compound & space group & case & functional & remark & result \\
\hline
MgO & Fm$\bar{3}$m & N–B defect pair (N$_{\mathrm{O}}$–B$_{\mathrm{Mg}}$), charge -1, spin 1/2, about Cs symmetry, nucleus: O with 5 Mg at 1.97 to 2.08 Å, 2.4 Å from the atom with the most spin, mean of 2 alike & hybrid DFT (HSE06) & this charge is never the stable one & isotropic hyperfine parameter a for ¹⁷O -54.1 MHz; electron–nuclear dipolar coupling constant T for ¹⁷O (A∥ = A$_{iso}$ + 2T) -5.85 MHz; C$_Q$(¹⁷O) 0.88 MHz; η$_{EFG}$ 0.54; Voronoi spin population of the atom 0.044 electrons; local s-channel spin population (PAW-sphere projection) 0.006 electrons \\
monoclinic HfO$_2$ & - & S–N defect pair (S$_{\mathrm{O}}$–N$_{\mathrm{O}}$), charge 0, spin 1/2, on the O site with 4 Hf at a mean 2.20 Å and the O site with 3 Hf at a mean 2.08 Å, about C1 symmetry, nucleus: O with 4 Hf at 2.14 to 2.25 Å, 2.61 Å from the atom with the most spin & PBEsol on HSE06 geometries & this charge is never the stable one & isotropic hyperfine parameter a for ¹⁷O -6.57 MHz; electron–nuclear dipolar coupling constant T for ¹⁷O (A∥ = A$_{iso}$ + 2T) -4.23 MHz; C$_Q$(¹⁷O) -0.62 MHz; Voronoi spin population of the atom 0.027 electrons \\
α-quartz SiO2 & P3221 & Al on Si's site next to Ga on Si's site, charge -1, spin 1/2, about C1 symmetry, nucleus: O with 1 Al at 1.82 Å and 1 Ga at 1.90 Å, with the most spin & r2SCAN on HSE06 geometries & in a test radical the isotropic part was over 25% off the all-electron value & isotropic hyperfine parameter a for ¹⁷O -98.4 MHz; electron–nuclear dipolar coupling constant T for ¹⁷O (A∥ = A$_{iso}$ + 2T) -127 MHz \\
corundum (Al$_2$O$_3$) & - & F–Ca defect pair (F$_{\mathrm{O}}$–Ca$_{\mathrm{Al}}$), charge -1, spin 1/2, about C1 symmetry, nucleus: O with 4 Al at 1.86 to 2.02 Å, 2.02 Å from the atom with the most spin & r2SCAN on HSE06 geometries & this charge is never the stable one; in a test radical the isotropic part was over 25% off the all-electron value & isotropic hyperfine parameter a for ¹⁷O -62.0 MHz; electron–nuclear dipolar coupling constant T for ¹⁷O (A∥ = A$_{iso}$ + 2T) -4.81 MHz \\
HfZrO$_4$ & Pc & N–Al defect pair (N$_{\mathrm{O}}$–Al$_{\mathrm{Zr}}$), polar orthorhombic phase, Hf and Zr in alternate (001) planes, charge +1, spin 1/2, on the O site with 1 Hf and 2 Zr at a mean 2.11 Å, about C1 symmetry, nucleus: O with 1 Al at 1.92 Å and 2 Hf at 2.06 to 2.13 Å, 2.68 Å from the atom with the most spin & PBEsol on HSE06 geometries & - & isotropic hyperfine parameter a for ¹⁷O -4.36 MHz; electron–nuclear dipolar coupling constant T for ¹⁷O (A∥ = A$_{iso}$ + 2T) -3.75 MHz; C$_Q$(¹⁷O) 1.69 MHz; Voronoi spin population of the atom 0.023 electrons \\
argutite (GeO$_2$) & - & Sc at the Ge position, charge 0, spin 1/2, about Cs symmetry, nucleus: O with 3 Ge at 1.87 to 1.92 Å, 2.55 Å from the atom with the most spin, mean of 2 alike & r2SCAN on HSE06 geometries & in a test radical the isotropic part was over 25% off the all-electron value & isotropic hyperfine parameter a for ¹⁷O -4.41 MHz; electron–nuclear dipolar coupling constant T for ¹⁷O (A∥ = A$_{iso}$ + 2T) -7.37 MHz \\
rutile TiO2 & P42/mnm & Pt on Ti's site, charge +2, spin 1, about C1 symmetry, nucleus: O with 1 Pt at 1.96 Å and 2 Ti at 1.97 to 1.99 Å, 2.52 Å from the atom with the most spin, mean of 2 alike & PBEsol on HSE06 geometries & - & isotropic hyperfine parameter a for ¹⁷O -1.59 MHz; electron–nuclear dipolar coupling constant T for ¹⁷O (A∥ = A$_{iso}$ + 2T) -9.10 MHz; C$_Q$(¹⁷O) -5.01 MHz; Voronoi spin population of the atom 0.110 electrons \\
monoclinic ZrO$_2$ & P2$_1$/c & Ge–F defect pair (Ge$_{\mathrm{Zr}}$–F$_{\mathrm{O}}$), charge 0, spin 1/2, on the O site with 3 Zr at a mean 2.09 Å, about C1 symmetry, nucleus: O with 1 Ge at 1.83 Å and 2 Zr at 2.07 to 2.17 Å, 1.83 Å from the atom with the most spin & r2SCAN on HSE06 geometries & this charge is never the stable one; in a test radical the isotropic part was over 25% off the all-electron value & isotropic hyperfine parameter a for ¹⁷O -43.7 MHz; electron–nuclear dipolar coupling constant T for ¹⁷O (A∥ = A$_{iso}$ + 2T) -11.6 MHz \\
β-Ga$_2$O$_3$ & C2/m & In–Fe defect pair (In$_{\mathrm{Ga}}$–Fe$_{\mathrm{Ga}}$), charge +1, spin 2, on the Ga site with 6 O at a mean 2.00 Å and the Ga site with 6 O at a mean 2.00 Å, about C1 symmetry, nucleus: O with 3 Ga at 1.86 to 2.07 Å and 1 Fe at 2.10 Å, 2.1 Å from the atom with the most spin & hybrid DFT (HSE06) & the ground state is unsure & isotropic hyperfine parameter a for ¹⁷O -13.1 MHz; electron–nuclear dipolar coupling constant T for ¹⁷O (A∥ = A$_{iso}$ + 2T) -4.53 MHz; C$_Q$(¹⁷O) -2.41 MHz; η$_{EFG}$ 0.26; Voronoi spin population of the atom 0.098 electrons; local s-channel spin population (PAW-sphere projection) 0.007 electrons \\
ZrSiO4 & I41/amd & Al on Si's site next to a vacancy of O, charge +2, spin 1/2, about C1 symmetry, nucleus: O with 1 Si at 1.62 Å and 2 Zr at 2.18 to 2.28 Å, 2.45 Å from the atom with the most spin & hybrid DFT (HSE06) & - & isotropic hyperfine parameter a for ¹⁷O -4.39 MHz; electron–nuclear dipolar coupling constant T for ¹⁷O (A∥ = A$_{iso}$ + 2T) -2.42 MHz; Voronoi spin population of the atom 0.011 electrons; local s-channel spin population (PAW-sphere projection) 0.001 electrons; p contribution to the site's PAW-sphere spin magnetisation 0.010 electrons \\
HfSiO4 & I41/amd & Al on Si's site next to Ti on Hf's site, charge +2, spin 3/2, about C1 symmetry, nucleus: O with 1 Si at 1.63 Å, 1 Hf at 2.27 Å and 1 Ti at 2.30 Å, 4.04 Å from the atom with the most spin & DD-PBE0 on HSE06 geometries & - & isotropic hyperfine parameter a for ¹⁷O -25.0 MHz; electron–nuclear dipolar coupling constant T for ¹⁷O (A∥ = A$_{iso}$ + 2T) -17.8 MHz; C$_Q$(¹⁷O) 4.34 MHz; Voronoi spin population of the atom 0.342 electrons \\